Within DFT-r2SCAN, a neutral Sn vacancy in InSnPBr [R3m] (28-atom cell, from the pure elements) (remark: doubtful: it includes the strain energy of another functional's geometry) is found to have a formation energy of -0.01 eV.
Within revTPSS, neutral Al_Ti in Al₃Ti [Cmmm] (36-atom cell, Ti-rich) (remark: doubtful: it includes the strain energy of another functional's geometry) is found to have a formation energy of 1.45 eV.
A neutral Zn vacancy in smithsonite (ZnCO3) [R-3c] (40-atom cell, from the pure elements) was studied in DFT (LDA) (remark: doubtful: it includes the strain energy of another functional's geometry), where its formation energy equals 5.75 eV.
Within DFT-PBEsol, neutral V_O in NiO [R-3m] (28-atom cell, O-rich) is found to have a formation energy of 2.45 eV.